Relaxed structures from a DFT study of these cases:
- an O vacancy with added 2 H near the interface of SiO2 on the polar faces of 4H-SiC (model 3)
- an O vacancy near the interface of SiO2 on the polar faces of 4H-SiC (model 3)

They can include metastable forms and reference structures, such as a clean host or a free molecule. Learned potentials proposed many of the starting structures, and made any amorphous part.

A periodic cell (C91H10O61Si119, charge +2), relaxed in r2SCAN:
281
Lattice="11.0972 0 0 -0.4268 11.089 0 -0.2774 0.1456 26.3739" pbc="T T T"
C 4.124 4.509 0.596
C 3.276 7.495 0.577
C 0.044 0.061 0.735
C 8.035 0.798 0.655
C 5.033 1.535 0.686
C 1.965 2.193 0.74
C 10.134 3.02 0.713
C 7.136 3.776 0.653
C 1.159 5.229 0.733
C 6.316 6.719 0.746
C 5.509 9.656 0.661
C 9.301 5.975 0.774
C 0.338 8.181 0.779
C 8.514 8.992 0.808
C 2.42 10.419 0.831
Si 3.721 2.762 1.219
Si 9.777 1.271 1.254
Si 6.742 2.038 1.289
Si 0.731 3.506 1.318
Si 8.852 4.25 1.297
Si 5.853 4.991 1.286
Si 2.869 5.75 1.252
Si -0.1 6.464 1.349
Si 8.034 7.212 1.325
Si 5.016 7.951 1.282
Si 4.193 10.894 1.267
Si 2.033 8.666 1.359
Si 10.234 9.455 1.389
Si 7.177 10.194 1.35
Si 1.63 0.553 1.606
C 9.738 1.282 3.188
C 6.736 2.028 3.187
C 3.732 2.767 3.156
C 0.756 3.503 3.218
C 8.863 4.242 3.2
C 5.868 4.986 3.183
C 2.893 5.736 3.17
C -0.089 6.464 3.24
C 8.025 7.221 3.218
C 5.018 7.947 3.187
C 7.173 10.169 3.229
C 4.178 10.894 3.189
C 2.048 8.671 3.252
C 10.185 9.431 3.273
C 1.624 0.549 3.401
Si 6.311 0.304 3.83
Si 8.448 2.514 3.817
Si 5.447 3.261 3.803
Si 2.468 4.006 3.811
Si 10.574 4.74 3.84
Si 7.586 5.479 3.818
Si 4.593 6.221 3.814
Si 6.733 8.438 3.83
Si 3.753 9.174 3.843
Si 3.354 1.053 3.869
Si 0.32 1.798 3.888
Si 1.619 6.948 3.854
Si 9.735 7.7 3.86
Si 0.777 9.891 3.928
Si 8.888 10.658 3.853
C 6.315 0.298 5.735
C 8.45 2.514 5.729
C 5.458 3.257 5.715
C 2.477 4.001 5.727
C 10.586 4.74 5.746
C 7.592 5.476 5.726
C 4.602 6.219 5.723
C 6.737 8.431 5.735
C 3.756 9.176 5.749
C 3.344 1.047 5.766
C 0.334 1.789 5.779
C 1.626 6.952 5.757
C 9.734 7.696 5.762
C 0.776 9.903 5.81
C 8.883 10.65 5.757
Si 6.739 2.023 6.337
Si 8.878 4.244 6.341
Si 5.881 4.985 6.334
Si 8.022 7.201 6.349
Si 1.627 0.555 6.385
Si 9.727 1.287 6.365
Si 3.757 2.775 6.355
Si 0.773 3.515 6.367
Si 2.903 5.721 6.359
Si -0.081 6.464 6.37
Si 5.031 7.938 6.355
Si 2.058 8.671 6.39
Si 10.158 9.416 6.391
Si 7.171 10.152 6.354
Si 4.188 10.896 6.368
C 6.742 2.017 8.238
C 8.89 4.246 8.24
C 5.882 4.984 8.235
C 8.031 7.2 8.246
C 1.626 0.553 8.297
C 9.736 1.281 8.259
C 3.755 2.77 8.252
C 0.781 3.511 8.274
C 2.902 5.721 8.265
C -0.072 6.47 8.276
C 5.032 7.934 8.257
C 2.057 8.673 8.293
C 10.162 9.418 8.297
C 7.176 10.144 8.261
C 4.184 10.891 8.266
Si 7.173 3.753 8.828
Si -0.088 0.056 8.903
Si 8.031 0.784 8.855
Si 5.026 1.535 8.866
Si 2.063 2.283 8.903
Si 10.167 3.005 8.86
Si 4.174 4.487 8.878
Si 1.2 5.235 8.9
Si 9.316 5.978 8.868
Si 6.326 6.71 8.857
Si 3.33 7.436 8.905
Si 0.351 8.192 8.92
Si 8.458 8.911 8.898
Si 5.466 9.656 8.875
Si 2.481 10.399 8.899
C 7.18 3.753 10.703
C 6.335 6.711 10.749
C -0.088 0.06 10.842
C 8.035 0.772 10.762
C 5.021 1.532 10.768
C 2.068 2.285 10.839
C 10.174 2.995 10.768
C 4.166 4.484 10.786
C 1.197 5.235 10.825
C 9.334 5.979 10.766
C 3.326 7.428 10.824
C 0.36 8.204 10.85
C 8.47 8.898 10.826
C 5.47 9.65 10.779
C 2.483 10.398 10.814
Si 6.745 2.03 11.292
Si 8.89 4.248 11.307
Si 5.892 4.984 11.307
Si 1.64 0.549 11.402
Si 9.709 1.298 11.389
Si 0.765 3.513 11.402
Si -0.071 6.477 11.445
Si 8.037 7.152 11.428
Si 5.046 7.916 11.389
Si 7.181 10.132 11.377
Si 4.199 10.889 11.389
Si 3.789 2.778 11.468
Si 2.899 5.703 11.467
Si 2.077 8.679 11.468
Si 10.164 9.418 11.465
C 6.752 2.003 13.115
C 8.918 4.252 13.133
C 5.872 4.99 13.132
C 1.644 0.56 13.335
C 5.052 7.889 13.276
C 7.175 10.118 13.285
C 4.222 10.879 13.287
C 0.733 3.519 13.369
C 2.887 5.685 13.428
C -0.044 6.49 13.358
C 8.04 7.11 13.375
C 2.107 8.7 13.405
C 10.167 9.44 13.437
C 9.671 1.318 13.51
C 3.815 2.778 13.478
Si 0.332 1.78 13.694
Si 6.349 0.34 13.763
Si 3.407 1.018 13.936
Si 8.29 2.69 13.909
Si 5.668 3.312 13.906
Si 10.505 4.791 13.889
Si 7.549 5.273 13.888
Si 4.65 6.145 13.871
Si 6.757 8.349 13.86
Si 8.825 10.635 13.908
Si 1.659 6.983 14.035
Si 9.731 7.665 14.003
Si 3.869 9.155 13.972
Si 0.815 9.922 13.998
Si 2.444 3.949 14.065
C 7.175 3.751 15.134
O 6.497 0.547 15.391
O 10.135 4.977 15.481
O 4.849 5.956 15.486
H 9.737 7.7 15.487
O 6.73 8.334 15.494
O 3.406 0.75 15.554
O 4.21 9.126 15.619
O 0.93 10.08 15.648
O 2.112 3.774 15.69
O 1.71 7.17 15.675
O 8.486 10.648 15.741
H 7.166 3.775 16.22
H 9.281 10.684 16.299
Si 2.18 0.164 16.438
O 1.1 1.4 16.456
Si 5.529 8.725 16.512
Si 6.988 11.13 16.575
Si 1.376 2.955 16.926
Si 10.444 4.912 17.064
Si 4.695 6.042 17.087
Si 1.812 6.758 17.244
O -0.162 3.381 17.277
O 6.225 9.952 17.346
O 7.937 1.202 17.513
O 0.627 5.742 17.528
O 3.163 5.94 17.517
O 5.246 7.512 17.522
O 5.46 4.827 17.79
O 2.322 10.835 17.858
O 9.272 5.549 17.971
H 2.257 3.022 18.088
O 1.71 7.894 18.387
Si 7.605 1.727 19.016
O 7.034 3.229 19.003
Si 5.685 4.107 19.224
Si 9.535 6.276 19.434
O 10.425 7.65 19.406
Si 2.432 10.607 19.465
O 4.451 3.144 19.631
O 6.513 0.736 19.683
Si 0.824 8.212 19.737
O 9.004 1.655 19.809
O 3.757 9.703 19.786
O 1.067 9.821 19.902
O 8.075 6.694 19.956
O 2.954 0.986 20.15
O 10.317 5.143 20.303
O 5.906 5.237 20.347
O 5.761 7.887 20.444
Si 3.808 2.209 20.809
Si 6.683 6.595 20.772
Si 4.678 8.989 20.945
O 1.261 7.568 21.162
Si 6.251 0.625 21.302
Si 9.05 1.701 21.43
O 5.001 1.564 21.689
O 5.517 10.176 21.675
O 2.903 3.109 21.776
Si 10.312 4.527 21.806
O 9.41 3.192 21.883
O 10.123 0.652 21.998
O 7.587 1.234 21.98
O 3.68 8.243 21.954
O 2.811 5.747 22.09
O 7.047 6.467 22.345
Si 2.411 7.307 22.286
O 0.672 4.237 22.409
Si 2.271 4.319 22.635
O 9.575 5.623 22.705
O 8.744 9.636 23.248
Si 8.197 6.036 23.398
Si 9.509 11.052 23.446
O 2 7.617 23.855
O -0.117 11.024 24.105
O 2.663 4.241 24.216
O 8.638 7.282 24.307
O 9.031 0.838 24.45
O 7.719 4.925 24.436
Si 8.052 8.753 24.418
O 6.446 8.637 24.51
O 7.146 2.441 24.644
O 5.247 4.115 24.596
O 5.955 11.119 24.647
O 4.079 6.422 24.743
O 3.957 9.124 24.665
Si 3.165 7.746 25.038
Si 3.904 4.841 25.102
Si 7.593 1.002 25.175
Si 6.739 3.884 25.169
Si 5.379 9.691 25.177
Si 0.834 0.398 25.552
O 1.375 1.972 25.693
O 8.547 9.448 25.783
O 1.755 10.551 25.779
H 4.76 1.663 25.961
H 9.893 3.188 25.988
H 0.831 5.368 26.007
H 6.058 6.864 26.024
H 9.059 6.138 26.058
H 0.062 8.339 26.055

A periodic cell (C91H10O61Si119, charge +1, net moment 1 μB), relaxed in r2SCAN:
281
Lattice="11.0972 0 0 -0.4268 11.089 0 -0.2774 0.1456 26.3739" pbc="T T T"
C 4.117 4.508 0.602
C 3.272 7.492 0.576
C 0.039 0.059 0.734
C 8.03 0.797 0.656
C 5.028 1.533 0.69
C 1.96 2.19 0.743
C 10.13 3.017 0.716
C 7.128 3.773 0.657
C 1.155 5.226 0.737
C 6.312 6.716 0.747
C 5.505 9.654 0.663
C 9.297 5.971 0.774
C 0.333 8.177 0.78
C 8.51 8.991 0.808
C 2.414 10.416 0.829
Si 3.716 2.76 1.225
Si 9.772 1.268 1.258
Si 6.737 2.035 1.295
Si 0.727 3.503 1.324
Si 8.846 4.247 1.3
Si 5.847 4.989 1.292
Si 2.864 5.748 1.258
Si 8.03 7.209 1.326
Si 5.012 7.948 1.284
Si 4.188 10.891 1.27
Si -0.105 6.459 1.352
Si 2.029 8.663 1.36
Si 10.23 9.452 1.392
Si 7.173 10.192 1.353
Si 1.625 0.549 1.607
C 9.735 1.277 3.19
C 6.733 2.024 3.19
C 3.73 2.763 3.159
C 0.753 3.499 3.222
C 8.859 4.237 3.202
C 5.865 4.982 3.187
C 2.89 5.732 3.174
C -0.092 6.459 3.241
C 8.023 7.217 3.218
C 5.016 7.943 3.188
C 7.171 10.165 3.23
C 4.175 10.89 3.189
C 2.046 8.666 3.252
C 10.183 9.426 3.273
C 1.621 0.544 3.4
Si 6.309 0.3 3.836
Si 8.446 2.509 3.824
Si 5.445 3.256 3.81
Si 2.466 4 3.818
Si 10.571 4.735 3.847
Si 7.584 5.475 3.824
Si 4.591 6.216 3.821
Si 6.732 8.433 3.835
Si 3.751 9.17 3.848
Si 3.352 1.048 3.873
Si 0.317 1.792 3.894
Si 1.616 6.944 3.859
Si 9.733 7.695 3.864
Si 0.775 9.886 3.93
Si 8.886 10.653 3.859
C 6.316 0.292 5.737
C 8.45 2.507 5.733
C 5.457 3.251 5.719
C 2.476 3.993 5.731
C 10.584 4.732 5.75
C 7.592 5.47 5.729
C 4.601 6.212 5.725
C 6.738 8.425 5.737
C 3.345 1.041 5.765
C 0.333 1.782 5.782
C 1.623 6.945 5.758
C 9.734 7.688 5.761
C 3.755 9.171 5.75
C 0.775 9.897 5.809
C 8.883 10.644 5.759
Si 6.739 2.017 6.348
Si 5.881 4.978 6.343
Si 1.629 0.548 6.39
Si 9.726 1.28 6.378
Si 3.758 2.766 6.364
Si 0.771 3.507 6.377
Si 8.877 4.237 6.352
Si 2.901 5.715 6.365
Si -0.083 6.457 6.379
Si 8.024 7.194 6.357
Si 5.03 7.933 6.359
Si 2.057 8.665 6.395
Si 10.158 9.407 6.395
Si 7.172 10.147 6.363
Si 4.189 10.892 6.376
C 6.745 2.011 8.244
C 8.889 4.235 8.245
C 5.883 4.974 8.239
C 8.035 7.191 8.249
C 1.632 0.544 8.292
C 9.738 1.272 8.268
C 3.758 2.759 8.258
C 0.78 3.5 8.278
C 2.9 5.713 8.263
C -0.074 6.459 8.281
C 5.032 7.928 8.252
C 2.057 8.666 8.29
C 10.165 9.405 8.29
C 7.179 10.138 8.262
C 4.189 10.889 8.27
Si 7.176 3.742 8.846
Si 8.029 0.778 8.875
Si 5.036 1.531 8.888
Si 2.064 2.273 8.911
Si 10.165 2.998 8.88
Si 4.171 4.479 8.88
Si 1.199 5.224 8.907
Si 9.315 5.962 8.886
Si 6.327 6.706 8.857
Si 3.331 7.428 8.906
Si 0.352 8.181 8.928
Si 8.462 8.905 8.906
Si 5.469 9.65 8.881
Si 2.487 10.39 8.904
Si -0.505 11.127 8.903
C 7.179 3.747 10.722
C 6.336 6.712 10.736
C 8.035 0.769 10.775
C 5.04 1.532 10.796
C 2.071 2.273 10.841
C 10.168 2.983 10.783
C 4.159 4.476 10.775
C 1.195 5.221 10.825
C 9.331 5.955 10.786
C 3.328 7.419 10.815
C 8.475 8.892 10.823
C 5.473 9.645 10.772
C 2.497 10.387 10.81
C -0.494 11.121 10.812
C 0.363 8.187 10.851
Si 5.883 4.988 11.29
Si 1.649 0.53 11.399
Si 9.738 1.254 11.389
Si 6.763 2.033 11.359
Si 0.762 3.499 11.414
Si 8.88 4.229 11.363
Si 8.038 7.148 11.428
Si 5.046 7.915 11.384
Si 7.183 10.126 11.394
Si 4.21 10.882 11.402
Si 3.791 2.774 11.479
Si 2.895 5.696 11.462
Si -0.071 6.462 11.456
Si 2.083 8.669 11.471
Si 10.17 9.406 11.482
C 5.846 5.013 13.093
C 6.793 2.03 13.215
C 8.887 4.215 13.222
C 1.675 0.538 13.324
C 9.748 1.228 13.341
C 5.05 7.893 13.262
C 7.176 10.111 13.272
C 4.235 10.881 13.289
C 0.734 3.499 13.381
C 2.877 5.684 13.409
C -0.048 6.469 13.365
C 8.04 7.102 13.354
C 2.119 8.689 13.4
C 10.174 9.418 13.434
C 3.822 2.782 13.479
Si 0.359 1.739 13.675
Si 6.361 0.329 13.815
Si 6.762 8.35 13.845
Si 3.424 1.012 13.94
Si 8.474 2.52 13.889
Si 5.657 3.364 13.927
Si 10.503 4.775 13.921
Si 7.5 5.302 13.895
Si 4.629 6.164 13.862
Si 1.655 6.979 14.028
Si 9.73 7.658 14.002
Si 3.885 9.159 13.981
Si 0.818 9.902 13.994
Si 8.825 10.61 14.001
Si 2.445 3.955 14.059
C 6.774 4.175 15.27
O 6.45 0.508 15.432
H 8.556 2.483 15.361
O 10.157 4.967 15.515
O 4.741 6.011 15.489
H 9.72 7.671 15.483
O 6.737 8.248 15.468
O 3.413 0.761 15.56
O 4.256 9.139 15.618
O 0.98 10.058 15.634
O 8.505 10.704 15.633
O 2.125 3.826 15.691
O 1.702 7.171 15.667
O 1.088 1.433 16.336
H 6.962 4.017 16.322
Si 2.159 0.181 16.411
Si 5.597 8.748 16.506
Si 7.153 11.106 16.48
Si 1.403 2.95 16.893
Si 10.46 4.92 17.095
Si 4.658 6.1 17.097
Si 1.786 6.814 17.247
O -0.095 3.413 17.338
O 6.372 9.931 17.302
O 7.921 1.22 17.48
O 5.259 7.546 17.525
O 0.597 5.814 17.56
O 3.136 6.018 17.57
O 5.394 4.872 17.815
O 2.249 10.902 17.869
H 2.321 2.922 18.029
O 9.264 5.528 17.995
O 1.664 7.971 18.372
Si 7.571 1.721 18.959
O 6.983 3.227 18.973
Si 5.653 4.12 19.221
Si 9.52 6.283 19.441
O 10.398 7.663 19.429
Si 2.392 10.634 19.464
O 4.411 3.171 19.648
O 6.482 0.745 19.669
Si 0.791 8.247 19.735
O 8.957 1.675 19.794
O 3.716 9.715 19.774
O 1.035 9.852 19.933
O 8.058 6.697 19.964
O 2.934 0.999 20.176
O 10.306 5.16 20.324
O 5.899 5.233 20.362
O 5.735 7.892 20.435
Si 3.79 2.223 20.822
Si 6.661 6.604 20.766
Si 4.65 9.001 20.921
O 1.247 7.585 21.153
Si 6.231 0.635 21.281
Si 9.018 1.703 21.405
O 4.993 1.582 21.692
O 5.484 10.187 21.659
O 2.884 3.11 21.805
Si 10.287 4.523 21.814
O 9.387 3.188 21.879
O 3.666 8.248 21.944
O 10.102 0.663 21.985
O 7.568 1.221 21.979
O 2.782 5.751 22.092
O 7.025 6.494 22.346
Si 2.395 7.317 22.275
O 0.645 4.238 22.428
Si 2.245 4.326 22.644
O 9.542 5.606 22.724
O 8.746 9.642 23.247
Si 8.167 6.048 23.398
Si 9.501 11.066 23.432
O 1.997 7.621 23.853
O -0.124 11.042 24.096
O 2.637 4.256 24.229
O 8.632 7.288 24.305
O 7.665 4.957 24.447
Si 8.053 8.761 24.416
O 9.024 0.836 24.451
O 6.446 8.65 24.511
O 7.157 2.452 24.645
O 5.22 4.086 24.607
O 4.079 6.418 24.744
O 3.955 9.122 24.666
O 5.942 11.13 24.655
Si 3.163 7.743 25.035
Si 3.889 4.838 25.108
Si 7.588 1.007 25.175
Si 6.719 3.885 25.175
Si 5.374 9.696 25.178
Si 0.826 0.4 25.55
O 1.371 1.973 25.696
O 8.548 9.448 25.785
O 1.746 10.551 25.777
H 4.755 1.662 25.965
H 9.89 3.184 25.991
H 0.829 5.364 26.011
H 6.054 6.859 26.026
H 9.054 6.134 26.058
H 0.056 8.334 26.056

A periodic cell (C91H10O61Si119, charge -1, net moment 1 μB), relaxed in r2SCAN:
281
Lattice="11.0972 0 0 -0.4268 11.089 0 -0.2774 0.1456 26.3739" pbc="T T T"
C 4.112 4.504 0.598
C 3.264 7.49 0.575
C 0.03 0.057 0.733
C 8.021 0.794 0.658
C 5.02 1.531 0.687
C 1.951 2.19 0.738
C 10.121 3.018 0.713
C 7.122 3.77 0.661
C 1.147 5.227 0.731
C 6.304 6.715 0.746
C 5.498 9.65 0.662
C 9.289 5.973 0.774
C 0.326 8.178 0.778
C 8.502 8.988 0.808
C 2.407 10.415 0.827
Si 3.708 2.757 1.228
Si 9.764 1.269 1.264
Si 6.727 2.033 1.302
Si 0.719 3.503 1.325
Si 8.84 4.248 1.308
Si 5.841 4.989 1.298
Si 2.856 5.746 1.261
Si 8.021 7.209 1.333
Si 5.004 7.946 1.292
Si 4.181 10.89 1.275
Si -0.112 6.461 1.356
Si 2.022 8.663 1.366
Si 10.222 9.451 1.398
Si 7.165 10.189 1.359
Si 1.618 0.549 1.608
C 9.726 1.28 3.184
C 6.724 2.026 3.187
C 3.721 2.765 3.152
C 0.745 3.503 3.215
C 8.85 4.242 3.2
C 5.855 4.985 3.183
C 2.881 5.736 3.169
C -0.101 6.463 3.236
C 8.012 7.221 3.215
C 5.006 7.946 3.187
C 2.038 8.669 3.249
C 7.161 10.168 3.228
C 4.168 10.892 3.187
C 10.174 9.429 3.27
C 1.613 0.547 3.396
Si 6.3 0.303 3.845
Si 8.437 2.514 3.829
Si 5.436 3.261 3.816
Si 2.459 4.005 3.821
Si 7.573 5.48 3.83
Si 4.582 6.221 3.829
Si 6.721 8.437 3.845
Si 3.345 1.052 3.878
Si 0.31 1.797 3.897
Si 10.563 4.74 3.852
Si 1.607 6.948 3.866
Si 9.723 7.698 3.87
Si 3.742 9.174 3.858
Si 0.766 9.89 3.937
Si 8.877 10.657 3.864
C 6.308 0.3 5.736
C 8.442 2.517 5.723
C 5.449 3.26 5.713
C 2.471 4.003 5.721
C 10.576 4.742 5.742
C 7.579 5.483 5.722
C 4.592 6.223 5.725
C 6.726 8.434 5.737
C 3.34 1.049 5.759
C 0.327 1.79 5.77
C 1.613 6.954 5.757
C 9.721 7.694 5.755
C 3.745 9.179 5.752
C 0.766 9.904 5.804
C 8.873 10.651 5.751
Si 1.622 0.558 6.396
Si 9.718 1.288 6.38
Si 6.732 2.028 6.356
Si 3.751 2.775 6.372
Si 0.766 3.516 6.377
Si 8.864 4.249 6.351
Si 5.871 4.987 6.353
Si 2.892 5.723 6.374
Si -0.095 6.466 6.388
Si 8.011 7.205 6.371
Si 5.021 7.944 6.376
Si 2.045 8.674 6.409
Si 10.145 9.413 6.401
Si 7.165 10.155 6.378
Si 4.181 10.9 6.391
C 9.728 1.283 8.245
C 6.735 2.023 8.235
C 8.87 4.255 8.222
C 5.869 4.988 8.239
C 1.624 0.557 8.275
C 3.748 2.77 8.254
C 0.775 3.516 8.255
C 2.889 5.726 8.26
C -0.09 6.474 8.277
C 8.018 7.206 8.254
C 5.02 7.943 8.263
C 2.042 8.678 8.294
C 10.148 9.412 8.277
C 7.17 10.148 8.262
C 4.179 10.898 8.273
Si 7.164 3.75 8.848
Si 8.025 0.79 8.895
Si 5.028 1.54 8.9
Si 2.048 2.283 8.919
Si 10.153 3.016 8.855
Si 4.158 4.488 8.892
Si 1.185 5.238 8.913
Si 9.298 5.975 8.892
Si 6.313 6.716 8.876
Si 3.314 7.442 8.921
Si 0.33 8.2 8.944
Si 8.449 8.922 8.927
Si 5.464 9.669 8.908
Si 2.472 10.407 8.921
Si -0.515 11.136 8.897
C 10.155 3.031 10.699
C 7.16 3.749 10.715
C 8.047 0.786 10.764
C 5.025 1.539 10.795
C 2.049 2.288 10.827
C 4.144 4.486 10.782
C 1.177 5.243 10.806
C 9.305 5.973 10.784
C 6.316 6.716 10.753
C 3.306 7.434 10.824
C 8.454 8.91 10.843
C 5.47 9.661 10.799
C 2.478 10.406 10.813
C -0.489 11.11 10.756
C 0.329 8.212 10.86
Si 6.771 2.015 11.35
Si 8.877 4.219 11.335
Si 5.871 4.983 11.312
Si 1.602 0.554 11.431
Si 9.838 1.306 11.439
Si 0.725 3.509 11.42
Si 8.019 7.165 11.45
Si 5.027 7.928 11.399
Si 7.193 10.171 11.436
Si 4.186 10.893 11.418
Si 3.761 2.775 11.479
Si 2.867 5.702 11.468
Si -0.092 6.481 11.451
Si 2.049 8.694 11.476
Si 10.137 9.462 11.511
C 5.84 4.99 13.124
C 6.763 1.996 13.185
C 8.882 4.209 13.171
C 1.57 0.569 13.327
C 0.669 3.532 13.328
C 5.014 7.889 13.273
C 7.159 10.139 13.329
C 4.177 10.889 13.309
Si 0.017 1.745 13.441
C 2.842 5.671 13.42
C -0.087 6.503 13.358
C 8.009 7.119 13.385
C 2.065 8.703 13.403
C 3.772 2.779 13.464
C 10.122 9.496 13.484
Si 6.319 0.33 13.828
Si 3.316 1.024 13.932
Si 5.635 3.315 13.921
Si 10.487 4.78 13.873
Si 7.514 5.273 13.894
Si 4.603 6.137 13.854
Si 6.721 8.363 13.881
Si 2.35 3.909 14.044
Si 1.62 6.983 14.011
Si 9.703 7.702 14.011
Si 3.82 9.156 13.964
Si 0.779 9.963 14.016
Si 8.259 2.688 14.118
Si 8.76 10.656 14.232
C 9.647 1.416 14.592
C 7.094 3.818 15.178
O 6.449 0.49 15.457
O 10.113 4.956 15.483
O 4.768 5.914 15.477
H 9.711 7.676 15.494
O 6.596 8.202 15.505
O 3.367 0.827 15.566
O 4.119 9.093 15.619
H 9.846 1.472 15.669
O 2.061 3.69 15.685
O 1.69 7.146 15.665
O 0.976 10.101 15.667
O 8.335 10.29 15.828
H 7.056 3.868 16.26
Si 2.226 0.149 16.489
Si 5.431 8.68 16.519
Si 7.033 10.943 16.548
O 1.206 1.348 16.853
Si 1.392 2.951 16.998
Si 10.417 4.886 17.05
Si 4.617 5.993 17.067
Si 1.781 6.727 17.217
O -0.161 3.381 17.32
O 6.116 9.876 17.374
O 7.899 1.065 17.517
O 0.54 5.796 17.542
O 3.087 5.841 17.507
O 5.112 7.465 17.538
O 5.404 4.798 17.797
O 2.498 10.691 17.833
O 9.243 5.492 18.002
H 2.249 3.27 18.14
O 1.745 7.853 18.389
Si 7.567 1.635 18.964
O 6.998 3.148 18.957
Si 5.684 4.061 19.199
Si 9.564 6.247 19.424
O 10.449 7.623 19.425
Si 2.48 10.554 19.434
O 6.477 0.687 19.715
O 4.453 3.124 19.678
Si 0.851 8.192 19.712
O 8.951 1.617 19.807
O 3.772 9.647 19.862
O 1.093 9.8 19.878
O 8.123 6.675 20.001
O 2.971 0.941 20.123
O 10.349 5.132 20.327
O 5.958 5.185 20.329
O 5.798 7.846 20.465
Si 3.802 2.158 20.811
Si 6.712 6.546 20.765
Si 4.712 8.935 20.981
O 1.298 7.571 21.156
Si 6.236 0.582 21.322
Si 9.008 1.684 21.412
O 4.971 1.499 21.723
O 5.538 10.128 21.726
O 2.885 3.045 21.794
Si 10.306 4.492 21.81
O 9.372 3.178 21.867
O 10.101 0.658 22.003
O 7.564 1.21 22.006
O 3.741 8.15 21.996
O 2.777 5.695 22.094
Si 2.424 7.269 22.284
O 0.653 4.167 22.436
O 7.045 6.407 22.351
Si 2.256 4.263 22.641
O 9.586 5.581 22.738
O 8.729 9.637 23.249
Si 8.2 6.01 23.404
Si 9.49 11.057 23.445
O 1.996 7.596 23.851
O -0.135 11.024 24.105
O 2.662 4.208 24.223
O 8.633 7.279 24.287
Si 8.041 8.746 24.414
O 9.016 0.833 24.46
O 7.718 4.92 24.465
O 6.435 8.628 24.51
O 7.133 2.436 24.649
O 5.244 4.113 24.599
O 4.065 6.407 24.74
O 3.948 9.112 24.665
O 5.944 11.111 24.652
Si 3.155 7.734 25.041
Si 3.894 4.827 25.109
Si 7.578 0.998 25.185
Si 6.73 3.878 25.186
Si 5.368 9.681 25.184
Si 0.816 0.395 25.557
O 1.357 1.969 25.688
O 8.535 9.436 25.779
O 1.741 10.55 25.773
H 4.748 1.658 25.962
H 9.879 3.186 25.989
H 0.82 5.367 26.006
H 6.045 6.858 26.025
H 9.047 6.134 26.058
H 0.05 8.337 26.054
